First-principles data

Formula	Symmetry	Method	Remark	Result	lab value
SrLaPt2Ge4	Amm2	r2SCAN meta-GGA	-	mean interband ε2 from 800 to 2500 nm 26	-
intermetallic SrIn5Ga2	Immm, No. 71	r2SCAN meta-GGA	-	volume 26.2 Å³/atom	-
intermetallic Ba2CaBi2	P-3m1, No. 164	r2SCAN + SOC	-	valence spin splitting 0.00 meV; valence spin splitting coefficient α 0.00 eV Å; conduction spin splitting 0.00 meV; conduction spin splitting coefficient α 0.00 eV Å	-
Y(CH3ON)2(HCO2)3	C2, No. 5	r2SCAN meta-GGA	-	nearest neighbours (N–H) 1.01 Å; nearest neighbours (H–C) 1.09 Å; nearest neighbours (C–O) 1.25 Å; nearest neighbours (Y–O) 2.31 Å	-
strontium iridium palladium germanide (Sr2IrPd3Ge4)	P-4m2, No. 115	r2SCAN meta-GGA	-	absorption of a small sphere in water (400 to 700 nm) 31 μm²/μm³; absorption of a small sphere in water (700 to 1350 nm) 4.8 μm²/μm³	-
Ba2Ni2Sb2N	C2/m, No. 12	r2SCAN meta-GGA	-	elastic constant (C46) 4.8 GPa	-
intermetallic Ca2PtZn	Amm2, No. 38	r2SCAN meta-GGA	metallic, and in good metals electrons carry most of the heat	electronic thermal conductivity by Wiedemann Franz at 300 K 44 W/(m K); bulk over shear modulus 2.15; longitudinal sound speed 3.69 km/s; transverse sound speed 1.98 km/s; mean sound speed 2.21 km/s; Debye temperature 227 K; minimum lattice thermal conductivity 0.51 W/(m K)	-
bismuth copper oxide (Bi2CuO4)	I4cm, No. 108	r2SCAN meta-GGA	-	electron mass (in the ab plane) 3.1 m_e; electron mass (along c) 6.5 m_e	-
D022 VNi3	I4/mmm	r2SCAN meta-GGA	-	shear modulus 110 GPa; Young's modulus 287 GPa; Poisson ratio 0.30; density 8.68 g/cm³; hydrostatic bulk modulus 241 GPa; universal anisotropy index 0.97	-
intermetallic Sc2Ir2Ga	Immm, No. 71	r2SCAN meta-GGA	-	field gradient Vzz (Sc) -3.70 ×10²¹ V/m²; field gradient's asymmetry (Sc) 0.01; quadrupole coupling size (Sc) 19.7 MHz; highest NQR line (Sc) 4.22 MHz; field gradient Vzz (Ga) 16.4 ×10²¹ V/m²; field gradient's asymmetry (Ga) 0.60	-
BaCaB2O5	P21/c, No. 14	r2SCAN meta-GGA	-	energy above hull 2 meV/atom; cohesive energy 6.45 eV/atom; density 3.74 g/cm³	density = 3.759 g/cm³ (single crystal, calculated from X-ray cell, X-ray diffraction)
gold antimonide (AuSb4)	P21/c, No. 14	r2SCAN+rVV10	-	wavelength (dip in reflectance) 460 nm; reflectance (dip in reflectance) 54 %	-